Relaxed structures from a DFT study of Cu on Al's site in InAl3As4 (P-43m)

They can include metastable forms and reference structures, such as a clean host or a free molecule. Learned potentials proposed many of the starting structures, and made any amorphous part.

A periodic cell (Al17As24CuIn6, charge -2), relaxed in r2SCAN:
48
Lattice="-5.7807 -5.7807 5.7807 -5.7807 5.7807 5.7807 -5.7807 0 -11.5614" pbc="T T T"
As -7.281 -1.489 -10.051
Al -8.654 0.012 -8.611
As -10.058 -1.519 -7.264
As -7.254 1.549 -7.343
In -5.849 0.02 -5.821
Al -8.651 2.83 -5.817
Al -8.695 -2.95 -5.743
In -11.603 -0.048 -5.733
As -7.294 -1.508 -4.268
As -10.061 1.496 -4.275
As -10.092 -4.233 -4.217
As -13.041 -1.556 -4.225
Cu -11.568 -2.894 -2.896
Al -5.797 -2.889 -2.891
Al -2.893 0.018 -2.89
Al -11.564 2.876 -2.889
Al -8.705 -0.026 -2.849
As -10.083 -1.562 -1.56
As -7.3 -4.276 -1.505
As -4.281 -1.499 -1.504
As -13.067 1.496 -1.502
As -7.282 1.514 -1.507
As -10.061 4.288 -1.51
In -11.517 -0.048 -0.053
Al -8.703 -2.846 -0.025
In -17.273 0.02 0.036
In -5.783 0.013 0.013
Al -8.679 2.904 -0.007
As -10.065 -4.285 1.486
As -13.067 -1.514 1.479
As -7.289 -1.501 1.517
As -10.07 1.512 1.498
As -4.264 1.504 1.509
As -7.282 4.286 1.504
Al -14.472 0.013 2.832
Al -11.564 -2.884 2.867
Al -5.785 -2.886 2.914
Al -8.672 0.024 2.892
Al -5.77 2.891 2.891
As -7.283 -4.285 4.298
As -10.055 -1.505 4.264
As -7.276 1.514 4.285
As -4.269 4.269 4.267
Al -8.643 -2.845 5.808
In -11.559 0.012 5.765
Al -8.665 2.904 5.791
As -10.064 1.514 7.289
Al -8.642 -0.025 8.631

A periodic cell (Al17As24CuIn6), relaxed in r2SCAN:
48
Lattice="-5.7807 -5.7807 5.7807 -5.7807 5.7807 5.7807 -5.7807 0 -11.5614" pbc="T T T"
As -7.28 -1.456 -10.032
Al -8.663 0.091 -8.673
As -10.008 -1.484 -7.297
As -7.32 1.662 -7.275
Al -8.6 -2.895 -5.835
In -5.776 0.091 -5.833
In -11.566 -5.689 -5.735
In -11.577 -0.104 -5.74
Al -8.744 2.897 -5.726
As -10.027 -4.124 -4.28
As -7.245 -1.487 -4.324
As -10.097 1.451 -4.249
Cu -11.565 -2.908 -2.893
Al -14.437 -0.075 -2.882
Al -8.689 -0.077 -2.901
Al -2.892 -0.008 -2.889
Al -11.562 2.9 -2.891
Al -5.823 2.885 -2.903
As -7.25 -4.257 -1.487
As -10.033 -1.657 -1.512
As -4.263 -1.519 -1.498
As -13.027 1.453 -1.534
As -7.326 1.477 -1.524
As -10.061 4.322 -1.529
Al -8.622 -2.897 0.046
In -11.543 -0.102 -0.046
In -5.794 -0.004 -0.015
Al -8.689 2.898 -0.027
As -10.053 -4.265 1.52
As -13.112 -1.48 1.517
As -7.256 -1.5 1.531
As -10.057 1.471 1.466
As -4.316 1.523 1.489
As -7.298 4.265 1.5
Al -5.745 -2.89 2.901
Al -8.675 -0.004 2.891
Al -14.458 0.088 2.891
Al -11.54 2.889 2.867
Al -5.81 2.886 2.918
As -10.091 -1.508 4.248
As -7.291 -4.263 4.262
As -7.292 1.469 4.32
As -4.323 4.294 4.32
Al -8.724 -2.897 5.736
In -11.548 -0.003 5.793
Al -8.656 2.898 5.813
As -7.316 -1.652 7.293
As -10.022 1.478 7.309

A periodic cell (Al17As24CuIn6, charge +2), relaxed in r2SCAN:
48
Lattice="-5.7807 -5.7807 5.7807 -5.7807 5.7807 5.7807 -5.7807 0 -11.5614" pbc="T T T"
As -7.307 -1.473 -10.02
As -10.054 -1.509 -7.27
As -7.385 1.64 -7.35
As -10.12 4.333 -7.21
In -5.716 0.104 -5.884
Al -8.593 -2.861 -5.818
In -11.628 -5.679 -5.686
In -11.57 -0.112 -5.701
Al -8.747 2.925 -5.74
As -7.226 -1.444 -4.352
As -10.099 1.483 -4.271
As -9.966 -4.142 -4.203
As -13.141 -1.611 -4.157
Al -8.636 0.002 -2.96
Cu -11.568 -2.971 -2.901
Al -2.891 -0.011 -2.889
Al -11.563 2.91 -2.89
Al -5.786 2.879 -2.894
Al -14.493 0.004 -2.822
As -9.991 -1.619 -1.622
As -7.21 -4.273 -1.513
As -4.267 -1.52 -1.518
As -13.029 1.486 -1.509
As -7.304 1.495 -1.527
As -10.034 4.305 -1.542
In -11.552 -0.11 -0.087
Al -8.604 -2.939 -0.012
In -5.796 -0.014 -0.025
Al -8.667 2.895 -0.017
As -10.038 -4.248 1.497
As -13.067 -1.504 1.491
As -7.283 -1.509 1.493
As -10.038 1.453 1.453
As -4.353 1.506 1.515
As -7.291 4.267 1.519
Al -11.531 2.894 2.833
Al -5.784 -2.896 2.891
Al -14.385 0.024 2.91
Al -8.673 -0.034 2.891
Al -2.954 0.027 2.871
Al -5.819 2.892 2.95
As -7.308 -4.24 4.289
As -10.065 -1.516 4.281
As -7.307 1.451 4.335
Al -8.744 -2.933 5.795
In -11.542 -0.014 5.802
Al -8.677 2.893 5.803
As -10.045 1.501 7.311

A periodic cell (Al17As24CuIn6, charge +2, atomic moments summing to 1.2 μB), relaxed in r2SCAN:
48
Lattice="-5.7807 -5.7807 5.7807 -5.7807 5.7807 5.7807 -5.7807 0 -11.5614" pbc="T T T"
As -7.296 -1.476 -10.03
As -10.042 -1.504 -7.278
As -7.35 1.63 -7.329
As -10.113 4.312 -7.227
In -5.729 0.093 -5.856
Al -8.607 -2.869 -5.819
In -11.612 -5.691 -5.719
In -11.566 -0.09 -5.728
Al -8.736 2.922 -5.743
As -7.239 -1.463 -4.337
As -10.087 1.471 -4.259
As -10.009 -4.153 -4.23
As -13.125 -1.636 -4.207
Cu -11.564 -2.914 -2.89
Al -8.647 -0.026 -2.928
Al -2.89 -0.008 -2.892
Al -11.563 2.902 -2.89
Al -5.795 2.886 -2.901
Al -14.479 -0.03 -2.848
As -10.009 -1.635 -1.569
As -7.233 -4.254 -1.505
As -4.258 -1.519 -1.51
As -13.039 1.474 -1.522
As -7.303 1.501 -1.521
As -10.046 4.303 -1.534
In -11.552 -0.082 -0.053
Al -8.61 -2.916 0.03
In -5.795 -0.026 -0.031
Al -8.674 2.895 -0.016
As -10.044 -4.256 1.51
As -13.08 -1.498 1.499
As -7.266 -1.499 1.518
As -10.038 1.463 1.46
As -4.333 1.526 1.507
As -7.298 4.266 1.511
Al -11.531 2.892 2.841
Al -5.77 -2.895 2.898
Al -14.416 0.035 2.911
Al -8.673 -0.018 2.891
Al -2.926 0.033 2.864
Al -5.822 2.889 2.941
As -7.303 -4.254 4.271
As -10.077 -1.504 4.261
As -7.305 1.456 4.329
Al -8.737 -2.918 5.75
In -11.546 -0.02 5.806
Al -8.669 2.889 5.802
As -10.04 1.498 7.307

A periodic cell (Al17As24CuIn6, charge +4), relaxed in r2SCAN:
48
Lattice="-5.7807 -5.7807 5.7807 -5.7807 5.7807 5.7807 -5.7807 0 -11.5614" pbc="T T T"
As -7.316 -1.482 -10.021
As -7.397 1.629 -7.377
As -10.073 -1.512 -7.244
As -10.141 4.35 -7.196
In -5.697 0.125 -5.883
Al -8.606 -2.834 -5.788
In -11.656 -5.658 -5.668
In -11.575 -0.089 -5.698
Al -8.756 2.942 -5.749
As -7.224 -1.419 -4.347
As -10.099 1.494 -4.255
As -9.979 -4.131 -4.14
As -13.173 -1.625 -4.131
Cu -11.577 -2.886 -2.871
Al -8.616 0.022 -2.949
Al -2.893 0.007 -2.884
Al -11.574 2.91 -2.878
As -9.967 -1.63 -1.631
As -7.221 -4.237 -1.516
As -4.257 -1.504 -1.514
As -13.057 1.497 -1.503
As -7.295 1.537 -1.515
As -10.042 4.296 -1.522
In -11.572 -0.085 -0.07
Al -8.591 -2.92 0.032
In -5.808 -0.035 -0.044
Al -8.671 2.898 0.006
As -10.04 -4.233 1.507
As -13.071 -1.507 1.484
As -7.273 -1.483 1.521
As -10.034 1.453 1.455
As -4.357 1.539 1.538
As -7.309 4.28 1.532
Al -11.529 2.904 2.815
Al -11.564 -2.884 2.88
Al -5.795 -2.883 2.913
Al -14.385 -0.011 2.939
Al -8.681 -0.024 2.899
Al -2.972 -0.012 2.863
Al -5.844 2.901 2.98
As -7.318 -4.227 4.296
As -10.084 -1.49 4.274
As -7.326 1.448 4.347
Al -8.767 -2.917 5.77
In -11.547 -0.029 5.829
Al -8.685 2.889 5.796
As -10.065 1.532 7.317
Al -8.747 0.013 8.748

A periodic cell (Al17As24CuIn6, charge -1, atomic moments summing to 0.6 μB), relaxed in r2SCAN:
48
Lattice="-5.7807 -5.7807 5.7807 -5.7807 5.7807 5.7807 -5.7807 0 -11.5614" pbc="T T T"
As -7.279 -1.472 -10.042
Al -8.658 0.055 -8.646
As -10.029 -1.499 -7.283
As -7.291 1.604 -7.301
Al -8.644 -2.922 -5.794
In -5.807 0.059 -5.824
Al -8.701 2.864 -5.765
In -11.532 -5.724 -5.744
In -11.589 -0.077 -5.739
As -10.057 -4.18 -4.259
As -13.073 -1.606 -4.254
As -7.267 -1.496 -4.301
As -10.081 1.469 -4.26
Cu -11.564 -2.901 -2.893
Al -14.431 -0.055 -2.907
Al -8.697 -0.057 -2.874
Al -2.892 0.004 -2.889
Al -11.564 2.886 -2.89
Al -5.807 2.891 -2.907
As -7.274 -4.265 -1.495
As -10.056 -1.609 -1.524
As -4.272 -1.509 -1.501
As -13.046 1.471 -1.521
As -7.305 1.492 -1.514
As -10.063 4.306 -1.521
Al -8.658 -2.872 0.017
In -11.533 -0.073 -0.045
In -5.789 0.002 0
Al -8.685 2.902 -0.019
As -10.057 -4.273 1.507
As -13.093 -1.495 1.5
As -7.27 -1.501 1.528
As -10.064 1.494 1.481
As -4.292 1.515 1.497
As -7.29 4.275 1.501
Al -5.761 -2.888 2.908
Al -8.674 0.013 2.891
Al -14.466 0.056 2.863
Al -11.558 2.892 2.877
Al -5.791 2.889 2.905
As -7.288 -4.273 4.276
As -10.075 -1.506 4.252
As -7.283 1.491 4.305
As -4.297 4.28 4.297
Al -8.687 -2.873 5.766
In -11.553 0.003 5.779
Al -8.66 2.902 5.803
As -10.042 1.494 7.298

A periodic cell (Al17As24CuIn6, charge +1, atomic moments summing to 0.6 μB), relaxed in r2SCAN:
48
Lattice="-5.7807 -5.7807 5.7807 -5.7807 5.7807 5.7807 -5.7807 0 -11.5614" pbc="T T T"
As -7.293 -1.466 -10.026
As -10.036 -1.5 -7.283
As -7.356 1.643 -7.316
As -10.113 4.313 -7.226
In -5.743 0.097 -5.859
Al -8.599 -2.877 -5.825
In -11.599 -5.684 -5.712
In -11.568 -0.102 -5.721
Al -8.744 2.914 -5.736
As -7.236 -1.465 -4.338
As -10.093 1.47 -4.259
As -9.995 -4.141 -4.241
As -13.119 -1.62 -4.209
Cu -11.565 -2.945 -2.895
Al -14.472 -0.029 -2.85
Al -8.656 -0.031 -2.93
Al -2.891 -0.009 -2.889
Al -11.563 2.905 -2.89
Al -5.8 2.882 -2.896
As -10.012 -1.625 -1.567
As -7.229 -4.267 -1.502
As -4.265 -1.52 -1.508
As -13.032 1.472 -1.522
As -7.311 1.488 -1.523
As -10.047 4.311 -1.536
In -11.553 -0.098 -0.064
Al -8.614 -2.919 0.012
In -5.795 -0.011 -0.02
Al -8.678 2.896 -0.021
As -10.045 -4.256 1.507
As -13.086 -1.495 1.505
As -7.273 -1.505 1.51
As -10.047 1.46 1.459
As -4.337 1.512 1.505
As -7.296 4.265 1.509
Al -11.533 2.892 2.85
Al -5.768 -2.895 2.893
Al -8.674 -0.019 2.891
Al -14.418 0.052 2.903
Al -2.923 0.052 2.877
Al -5.818 2.889 2.934
As -7.301 -4.251 4.277
As -10.073 -1.513 4.269
As -7.299 1.457 4.329
Al -8.732 -2.918 5.772
In -11.545 -0.01 5.798
Al -8.666 2.896 5.806
As -10.035 1.491 7.307

A periodic cell (Al17As24CuIn6, charge +1, atomic moments summing to 1.8 μB), relaxed in r2SCAN:
48
Lattice="-5.7807 -5.7807 5.7807 -5.7807 5.7807 5.7807 -5.7807 0 -11.5614" pbc="T T T"
As -10.066 -1.514 -7.271
As -7.307 1.562 -7.339
As -10.083 4.302 -7.252
Al -8.655 -2.879 -5.778
In -5.753 0.046 -5.835
Al -8.689 2.901 -5.781
In -11.588 -5.734 -5.732
In -11.572 -0.047 -5.739
As -7.261 -1.476 -4.31
As -10.068 1.496 -4.275
As -10.046 -4.213 -4.214
As -13.087 -1.57 -4.205
Cu -11.566 -2.897 -2.887
Al -14.469 -0.002 -2.866
Al -8.655 0 -2.915
Al -2.891 0.001 -2.891
Al -11.564 2.894 -2.891
As -10.036 -1.575 -1.577
As -7.257 -4.272 -1.513
As -4.271 -1.51 -1.515
As -13.061 1.5 -1.503
As -7.287 1.51 -1.512
As -10.043 4.279 -1.519
Al -8.648 -2.905 -0.004
In -11.552 -0.045 -0.048
In -5.789 -0.016 -0.017
Al -8.666 2.892 -0.003
As -10.049 -4.268 1.497
As -13.06 -1.509 1.491
As -7.286 -1.501 1.505
As -1.52 -1.497 1.519
As -10.048 1.48 1.476
As -4.308 1.512 1.514
As -7.289 4.274 1.514
Al -11.557 -2.893 2.883
Al -5.789 -2.895 2.897
Al -14.432 0.001 2.894
Al -8.671 -0.003 2.891
Al -2.915 0.002 2.886
Al -11.55 2.89 2.856
Al -5.801 2.891 2.925
As -7.298 -4.267 4.286
As -10.057 -1.503 4.272
As -7.296 1.48 4.308
Al -8.696 -2.901 5.786
In -11.553 -0.014 5.792
Al -8.678 2.89 5.787
As -10.059 1.507 7.294

A periodic cell (Al17As24CuIn6, charge +3, atomic moments summing to 0.6 μB), relaxed in r2SCAN:
48
Lattice="-5.7807 -5.7807 5.7807 -5.7807 5.7807 5.7807 -5.7807 0 -11.5614" pbc="T T T"
As -7.307 -1.482 -10.026
As -7.384 1.63 -7.371
As -10.06 -1.517 -7.265
As -10.122 4.334 -7.211
In -5.705 0.105 -5.884
Al -8.598 -2.855 -5.811
In -11.638 -5.677 -5.688
In -11.566 -0.101 -5.708
Al -8.743 2.93 -5.749
As -7.226 -1.44 -4.352
As -10.092 1.485 -4.269
As -9.97 -4.147 -4.18
As -13.151 -1.619 -4.155
Al -8.624 0.007 -2.957
Cu -11.567 -2.936 -2.895
Al -2.89 -0.009 -2.891
Al -11.564 2.906 -2.889
Al -5.78 2.882 -2.898
Al -14.504 0.005 -2.824
As -9.978 -1.626 -1.625
As -7.212 -4.262 -1.515
As -4.26 -1.518 -1.519
As -13.038 1.487 -1.512
As -7.297 1.51 -1.523
As -10.034 4.296 -1.536
In -11.556 -0.099 -0.08
Al -8.597 -2.937 0.007
In -5.799 -0.031 -0.037
Al -8.666 2.892 -0.009
As -10.037 -4.248 1.5
As -13.062 -1.511 1.485
As -7.275 -1.502 1.502
As -10.032 1.451 1.453
As -4.352 1.518 1.518
As -7.296 4.269 1.521
Al -11.528 2.893 2.824
Al -5.787 -2.897 2.895
Al -14.38 0.001 2.92
Al -8.673 -0.035 2.891
Al -2.959 0.002 2.859
Al -5.827 2.892 2.957
As -7.309 -4.241 4.285
As -10.07 -1.508 4.273
As -7.313 1.446 4.335
Al -8.75 -2.931 5.776
In -11.54 -0.028 5.812
Al -8.677 2.887 5.795
As -10.05 1.511 7.308

A periodic cell (Al35As48CuIn12, charge -2), relaxed in r2SCAN:
96
Lattice="5.7807 11.5614 5.7807 5.7807 5.7807 -11.5614 -5.7807 11.5614 -5.7807" pbc="T T T"
As 1.493 18.9 -15.777
Al 0.001 14.462 -14.451
Al 2.887 11.557 -14.446
Al 2.867 23.079 -14.405
As 4.267 13.07 -13.07
As 1.495 15.858 -13.071
As 4.258 18.847 -13.078
In 0.013 11.571 -11.57
Al 2.874 14.457 -11.578
In -0.067 17.395 -11.617
Al 2.859 20.272 -11.596
In 5.767 23.134 -11.56
Al 2.924 8.712 -11.522
In 5.716 11.517 -11.516
Al -2.893 14.45 -11.546
As 7.288 13.041 -10.051
As 1.515 13.07 -10.053
As -1.497 15.836 -10.056
As 4.28 15.826 -10.065
As 1.505 18.841 -10.075
As 4.278 21.607 -10.06
As 4.307 9.993 -9.996
As 7.29 18.837 -10.045
Al 0.017 8.663 -8.671
Cu 5.785 8.663 -8.674
Al -2.876 11.541 -8.667
Al 2.918 11.516 -8.718
Al 0 14.441 -8.684
Al 5.783 14.43 -8.672
Al 2.88 17.332 -8.689
Al 8.685 17.333 -8.654
Al 0 20.223 -8.69
Al 5.783 20.239 -8.671
Al 2.895 23.118 -8.678
Al 2.916 5.795 -8.618
As 4.285 7.347 -7.354
As 1.516 10.045 -7.284
As 7.261 9.994 -7.345
As 4.274 13.045 -7.295
As -1.501 13.068 -7.301
As 1.506 15.827 -7.288
As 7.285 15.826 -7.28
As 4.272 18.839 -7.301
As 10.053 18.846 -7.271
As 1.504 21.614 -7.289
As 7.288 21.605 -7.285
As 4.266 24.634 -7.288
In 0.01 5.78 -5.77
Al 2.914 8.611 -5.806
Al -2.882 8.667 -5.786
In 0 11.548 -5.796
In 5.842 11.516 -5.831
Al 2.898 14.428 -5.791
Al 8.688 14.458 -5.76
In -0.009 17.331 -5.78
In 5.795 17.351 -5.773
Al 2.895 20.222 -5.787
In -5.72 11.611 -5.732
Al -2.911 14.392 -5.75
As 1.514 7.277 -4.253
As -1.494 10.042 -4.277
As 4.285 10.049 -4.302
As 1.507 13.057 -4.273
As 7.286 13.067 -4.272
As -1.509 15.83 -4.279
As 4.28 15.826 -4.284
As 10.067 15.858 -4.273
As 1.509 18.841 -4.277
As 7.303 18.842 -4.268
As 4.289 21.609 -4.292
Al 0.002 2.882 -2.87
Al 2.877 5.746 -2.876
Al -0.005 8.651 -2.89
Al 2.894 11.529 -2.905
Al -2.915 11.576 -2.943
Al -0.009 14.443 -2.892
Al 5.784 14.439 -2.887
Al 2.891 17.324 -2.893
Al 0.011 20.231 -2.882
As 1.497 4.262 -1.474
As 4.269 7.282 -1.516
As 1.499 10.044 -1.502
As 4.258 13.059 -1.517
As 1.497 15.834 -1.497
As 7.275 15.821 -1.499
As 4.276 18.835 -1.515
As -1.512 18.86 -1.517
As 1.504 21.616 -1.504
Al 2.879 8.649 0.008
In -0.012 11.572 -0.011
In 5.779 11.563 -0.003
Al 2.887 14.443 0.007
As 4.279 10.046 1.501
As 7.289 13.052 1.517
As 4.276 15.829 1.508
As 1.51 18.849 1.504

A periodic cell (Al35As48CuIn12, atomic moments summing to 1.2 μB), relaxed in r2SCAN with forces of up to 0.12 eV/Å left:
96
Lattice="5.7807 11.5614 5.7807 5.7807 5.7807 -11.5614 -5.7807 11.5614 -5.7807" pbc="T T T"
As 1.526 18.901 -15.759
Al 2.889 11.559 -14.442
Al -0.001 14.467 -14.448
Al 2.9 23.093 -14.432
As 1.501 15.852 -13.059
As 4.28 13.052 -13.049
Al 2.872 8.699 -11.552
In -0.008 11.584 -11.568
Al 2.889 14.457 -11.563
In -0.025 17.41 -11.612
Al 2.912 20.241 -11.562
In 5.787 23.14 -11.553
In 5.794 5.855 -11.506
In 5.761 11.522 -11.505
As 1.497 13.085 -10.055
As 4.29 15.835 -10.065
As -1.51 15.86 -10.074
As 1.513 18.848 -10.064
As 4.292 21.623 -10.053
As 4.259 9.983 -10.003
As 7.297 13.048 -10.039
As 7.295 24.643 -10.042
Al 2.882 5.797 -8.675
Cu 5.786 8.693 -8.686
Al 2.881 11.546 -8.702
Al -2.89 11.567 -8.665
Al 5.785 14.442 -8.673
Al -0.003 14.475 -8.68
Al 2.894 17.335 -8.684
Al 8.677 17.339 -8.657
Al 0.006 20.233 -8.684
Al 5.783 20.237 -8.67
Al 2.892 23.117 -8.677
As 4.271 7.348 -7.356
As 7.308 9.972 -7.325
As 1.492 10.063 -7.293
As -1.511 13.084 -7.289
As 4.271 13.052 -7.306
As 1.51 15.843 -7.286
As 7.28 15.837 -7.281
As 4.262 18.857 -7.301
As 10.047 18.864 -7.274
As 1.501 21.622 -7.288
As 7.268 21.626 -7.288
As 4.258 24.647 -7.296
Al -2.889 8.682 -5.769
Al 2.889 8.674 -5.804
In 5.798 11.514 -5.845
In -0.003 11.575 -5.782
Al 2.894 14.439 -5.791
Al -2.886 14.455 -5.756
Al 8.672 14.455 -5.778
In 0.013 17.361 -5.78
In 5.768 17.352 -5.791
Al 2.89 20.241 -5.781
As 1.511 7.279 -4.282
As -1.49 10.055 -4.27
As 4.285 10.052 -4.296
As 7.285 13.046 -4.297
As 1.516 13.065 -4.273
As -1.479 15.843 -4.276
As 4.272 15.833 -4.29
As 10.059 15.854 -4.279
As 1.516 18.863 -4.261
As 7.27 18.855 -4.281
As 4.273 21.632 -4.281
Al 0 2.895 -2.879
Al 2.887 5.781 -2.885
Al 0.009 8.66 -2.882
Al 2.896 11.546 -2.898
Al -2.876 11.569 -2.886
Al 5.775 14.44 -2.91
Al 0.016 14.453 -2.885
Al 2.891 17.334 -2.89
Al 0.005 20.248 -2.874
Al 5.768 20.237 -2.892
As 1.5 4.276 -1.482
As 4.278 7.292 -1.514
As 1.517 10.042 -1.499
As -1.486 13.069 -1.502
As 4.267 13.069 -1.517
As 1.509 15.843 -1.493
As 7.272 15.837 -1.517
As -1.504 18.857 -1.504
As 4.26 18.855 -1.509
As 1.501 21.649 -1.474
Al 2.897 8.658 0.009
In 0.02 11.565 0.001
In 5.779 11.57 -0.003
Al 2.894 14.451 0.005
Al 8.661 14.462 -0.002
In 5.768 17.346 -0.003
As 4.281 10.06 1.51
As 1.518 13.069 1.519
As 7.284 13.072 1.512
As 4.275 15.838 1.51

A periodic cell (Al35As48CuIn12, charge -1, atomic moments summing to 0.6 μB), relaxed in r2SCAN:
96
Lattice="5.7807 11.5614 5.7807 5.7807 5.7807 -11.5614 -5.7807 11.5614 -5.7807" pbc="T T T"
As 1.527 18.934 -15.797
Al 0.002 14.467 -14.45
Al 2.875 23.057 -14.434
As 4.264 13.063 -13.065
As 1.494 15.859 -13.062
As 4.262 24.614 -13.074
Al 2.891 8.694 -11.554
In 0.005 11.568 -11.569
Al 2.877 14.45 -11.571
In -0.051 17.402 -11.607
Al 2.897 20.232 -11.555
In 5.779 23.128 -11.554
In 5.811 5.855 -11.509
In 5.725 11.506 -11.529
As 7.284 13.022 -10.053
As 1.519 13.055 -10.051
As -1.497 15.839 -10.066
As 4.284 15.817 -10.06
As 1.511 18.829 -10.056
As 4.29 9.965 -10.031
As 7.293 18.833 -10.047
As 4.289 21.608 -10.049
As 7.29 24.633 -10.05
Cu 5.784 8.657 -8.672
Al 2.909 11.494 -8.708
Al 0.004 14.442 -8.688
Al 5.783 14.414 -8.673
Al 2.888 17.317 -8.678
Al 8.677 17.32 -8.662
Al 0.004 20.216 -8.678
Al 5.783 20.222 -8.669
Al 2.897 23.11 -8.671
Al 8.668 23.114 -8.668
Al 2.913 5.812 -8.637
As 4.27 7.368 -7.316
As 7.297 9.948 -7.317
As 1.502 10.039 -7.281
As 4.272 13.026 -7.301
As -1.501 13.06 -7.31
As 1.51 15.815 -7.284
As 7.28 15.818 -7.283
As 4.268 18.833 -7.296
As 10.044 18.845 -7.286
As 1.504 21.61 -7.284
As 7.275 21.609 -7.295
As 4.269 24.636 -7.293
Al 2.89 2.891 -5.777
In 0.004 5.775 -5.778
Al 2.882 8.629 -5.776
Al -2.888 8.67 -5.779
In 5.812 11.488 -5.834
In -0.004 11.553 -5.792
Al -2.881 14.427 -5.786
Al 2.898 14.413 -5.787
Al 8.682 14.449 -5.77
In 0.007 17.336 -5.782
In 5.786 17.34 -5.777
Al 2.893 20.22 -5.783
As 4.28 10.039 -4.285
As -1.507 10.056 -4.275
As 1.51 13.046 -4.269
As 7.287 13.04 -4.289
As -1.486 15.823 -4.286
As 4.279 15.816 -4.286
As 10.062 15.86 -4.274
As 1.512 18.842 -4.265
As 7.291 18.842 -4.275
As 4.283 21.608 -4.288
As 1.495 7.273 -4.249
Al 2.881 5.752 -2.886
Al -0.014 8.656 -2.884
Al 2.894 11.528 -2.892
Al -2.909 11.585 -2.913
Al 0.005 14.437 -2.888
Al 5.786 14.43 -2.897
Al 2.893 17.318 -2.891
Al 0.001 20.226 -2.875
Al 5.785 20.22 -2.89
Al 2.896 23.103 -2.893
As 1.496 4.265 -1.493
As 4.271 7.272 -1.516
As 1.504 10.031 -1.496
As -1.503 13.059 -1.505
As 4.266 13.056 -1.513
As 1.503 15.83 -1.494
As 7.284 15.829 -1.513
As 4.267 18.838 -1.511
As 1.495 21.63 -1.486
Al 2.884 8.634 0.009
In 0.002 11.553 -0.003
In 5.779 11.555 0.001
Al 2.892 14.438 0.006
As 4.276 10.037 1.502
As 7.29 13.056 1.509
As 4.275 15.829 1.505
Al 5.781 14.441 2.897

A periodic cell (Al35As48CuIn12, charge +1, atomic moments summing to 0.6 μB), relaxed in r2SCAN:
96
Lattice="5.7807 11.5614 5.7807 5.7807 5.7807 -11.5614 -5.7807 11.5614 -5.7807" pbc="T T T"
As 1.524 18.905 -15.749
Al -0.003 14.473 -14.451
Al 2.89 11.566 -14.446
Al 2.905 23.112 -14.432
As 1.505 15.846 -13.06
As 4.28 13.054 -13.046
In -0.015 11.59 -11.569
Al 2.89 14.463 -11.561
In -0.015 17.404 -11.609
Al 2.921 20.234 -11.56
In 5.774 5.863 -11.5
Al 2.863 8.708 -11.548
In 5.764 11.537 -11.509
As 1.488 13.088 -10.055
As 4.284 15.835 -10.056
As -1.517 15.862 -10.075
As 1.512 18.847 -10.063
As 4.29 21.625 -10.051
As 4.265 9.987 -9.996
As 7.294 13.053 -10.036
As 7.297 18.85 -10.04
As 7.29 24.643 -10.044
Cu 5.78 8.71 -8.683
Al -2.901 11.587 -8.662
Al 2.872 11.564 -8.702
Al -0.007 14.49 -8.676
Al 5.786 14.453 -8.669
Al 2.895 17.343 -8.677
Al 8.679 17.346 -8.656
Al 0.013 20.231 -8.678
Al 5.784 20.239 -8.669
Al 2.887 23.121 -8.679
As 4.279 7.334 -7.367
As 7.318 9.961 -7.34
As 1.492 10.064 -7.299
As -1.517 13.091 -7.277
As 4.274 13.054 -7.308
As 1.511 15.84 -7.282
As 7.284 15.842 -7.282
As 4.263 18.863 -7.294
As 10.046 18.875 -7.27
As 1.5 21.626 -7.286
As 7.268 21.636 -7.287
As 4.259 24.648 -7.301
In 5.784 11.509 -5.85
Al -2.897 8.687 -5.767
Al 2.889 8.681 -5.812
In -0.005 11.58 -5.783
Al 2.896 14.446 -5.786
Al 8.666 14.457 -5.783
In 0.018 17.37 -5.777
In 5.765 17.352 -5.794
Al 2.888 20.25 -5.779
Al -2.888 14.488 -5.748
As 1.507 7.279 -4.295
As 4.288 10.038 -4.298
As -1.489 10.053 -4.273
As 7.281 13.037 -4.312
As 1.519 13.062 -4.279
As 4.271 15.839 -4.285
As 10.051 15.85 -4.281
As -1.474 15.851 -4.268
As 1.512 18.872 -4.257
As 7.263 18.856 -4.284
As 4.264 21.643 -4.274
Al -0.004 2.902 -2.88
Al 2.89 5.796 -2.888
Al 0.011 8.665 -2.882
Al 2.901 11.549 -2.902
Al -2.87 11.574 -2.874
Al 5.765 14.434 -2.919
Al 0.016 14.451 -2.885
Al 2.885 17.344 -2.886
Al 8.65 17.358 -2.903
Al 5.761 20.245 -2.897
Al -0.001 20.26 -2.868
As 1.499 4.283 -1.486
As 4.278 7.295 -1.506
As 1.52 10.043 -1.505
As -1.474 13.061 -1.495
As 4.268 13.066 -1.513
As 1.51 15.838 -1.498
As 7.265 15.831 -1.526
As -1.5 18.859 -1.498
As 4.26 18.863 -1.509
As 1.499 21.66 -1.468
Al 2.896 8.665 0.011
In 0.026 11.557 0.009
In 5.78 11.572 0.001
Al 2.892 14.45 0.005
Al 8.659 14.465 -0.012
In 5.764 17.346 -0.012
In 0.008 17.357 0.007
As 4.278 10.061 1.512
As 7.279 13.086 1.509
As 4.274 15.841 1.507
